First-principles data

Within HSE06+D3(BJ)-ATM, LaScAl₂O₆ in I4̄2m, No. 121 (pressure: 1.5 GPa) is found to have a computed VBM–CBM gap of 4.7 eV. Within PBE, Mg₂SiGeO₆ in R3, No. 146 ((0001)-plane biaxial strain: +1.5%, cell clamped out of plane) is found to have a computed VBM–CBM gap of 4.6 eV.